formula & symmetry & system & method & result \\
\hline
BaSb2O6 & P-31m & - & DFT-r2SCAN & net magnetization 0.00 μB/atom \\
Li12Fe16SiO32 & P-43m & - & r²SCAN+U & net magnetization 0.66 μB/atom \\
PdRuIr$_{2}$Te$_{8}$ (palladium ruthenium iridium telluride) & P$\bar{1}$, No. 2 & - & r²SCAN+rVV10 & shear modulus G 57 GPa; elastic modulus 145 GPa \\
Fe3Co7 & Cmmm & - & DFT-r2SCAN & mass density 8.57 g/cm^3; decomposition energy (negative if stable) 9 meV per atom; atomization energy per atom 4.83 eV atom⁻¹; DOS(E$_{F}$) 0.67 per eV per atom \\
Cu$_{4}$Ge$_{3}$O$_{8}$(AsO$_{4}$) & Pmm2, No. 25 & - & DFT-r2SCAN & shear modulus G 23 GPa; elastic modulus 58 GPa \\
Mo2Tc2C3 & P-6m2 & (20-23) surface & DFT-r2SCAN & surface formation energy 3.32 J m-2 \\
Li$_{12}$Nb$_{4}$O$_{15}$(O$_{2}$) & Cm, No. 8 & (20$\bar{1}$) facet & DFT-r2SCAN & surface formation energy 0.69 J m-2 \\
Cr$_{3}$Nb$_{9}$S$_{16}$ (chromium niobium sulfide) & P2$_{1}$, No. 4 & - & DFT-r2SCAN & ΔH$_{f}$ -1.25 eV atom⁻¹ \\
RaTi$_{4}$O$_{3}$N$_{3}$ & I4/mmm, No. 139 & - & DFT-r2SCAN & maximum atomic magnetic moment μ$_{max}$ 0.13 μB; magnetic polarization J 0.02 T; magnitude of the spin polarisation of the Fermi-level density of states 1 % \\
needle-like strontium hafnium selenide & Pnma, No. 62 & - & DFT-HSE06 & calculated energy band gap 0.89 eV \\
CaPbSiO5 & C2/c & - & DFT-HSE06 & calculated energy band gap 3.31 eV \\
GdCu2O4 & C2/c & - & r²SCAN+U & mass density 7.41 g/cm^3; decomposition energy (negative if stable) -42 meV per atom \\
TaNi5Te2 & I4/mmm & - & r²SCAN+rVV10 & mean atomic volume 16.7 Å³ per atom \\
Yb$_{5}$PtSe$_{4}$ (ytterbium platinum selenide) & I4/m, No. 87 & - & r²SCAN+rVV10 & ΔH$_{f}$ -1.98 eV atom⁻¹ \\
Hf4GaGe & I422 & - & DFT-r2SCAN & mass density 12.27 g/cm^3; decomposition energy (negative if stable) -15 meV per atom; atomization energy per atom 6.02 eV atom⁻¹; DOS(E$_{F}$) 0.57 per eV per atom \\
intermetallic Zr$_{3}$Ga & Pmma, No. 51 & - & DFT-r2SCAN & shear modulus G 46 GPa; elastic modulus 119 GPa \\
ordered HgIn$_{2}$SnSe$_{0.5}$S$_{5.5}$ & C2/m, No. 12 & - & r²SCAN+rVV10 & bulk modulus B 57 GPa \\
KNi$_{2}$O$_{4}$ (potassium nickel oxide) & P2$_{1}$/m, No. 11 & - & r²SCAN+U & OH adsorption free energy 1.60 eV \\
Mg$_{10}$Ni$_{3}$O$_{16}$ (magnesium nickel oxide) & Pmmn, No. 59 & (001) facet, no spin & DFT-r2SCAN & surface formation energy 1.11 J m-2 \\
MoGaB (molybdenum gallium boride) & Cmcm, No. 63 & - & DFT-r2SCAN & mass density 8.42 g/cm^3; decomposition energy (negative if stable) 43 meV per atom; atomization energy per atom 5.20 eV atom⁻¹; DOS(E$_{F}$) 0.23 per eV per atom \\
Cu$_{2}$Ta$_{3}$S$_{6}$ (copper tantalum sulfide) & P6$_{3}$/mmc, No. 194 & - & DFT-r2SCAN & mass density 7.52 g/cm^3; decomposition energy (negative if stable) -15 meV per atom; atomization energy per atom 5.53 eV atom⁻¹; DOS(E$_{F}$) 0.26 per eV per atom \\
intermetallic Ni$_{5}$Pd$_{2}$ & Ibam, No. 72 & - & DFT-r2SCAN & ΔH$_{f}$ 0.10 eV atom⁻¹ \\
ScRh$_{2}$Sb (scandium rhodium antimonide) & I4/mmm, No. 139 & (112) facet & DFT-r2SCAN & work function 3.93 eV \\
ordered GaTe$_{0.5}$Se$_{0.5}$ & P6$_{3}$mc, No. 186 & start: r²SCAN, carriers: holes & G₀W₀@r²SCAN & G₀W₀ quasiparticle hole mass in the direction of smallest mass 0.11 mₑ; hole mass m$_{h}$ at the G_0W_0 level (max. over directions) 0.77 mₑ; assured DOS mass m$_{d}$* for holes from G₀W₀ 0.38 mₑ; hole complexity factor (G0W0) 1.7; assured hole complexity factor (G0W0) 1.7 \\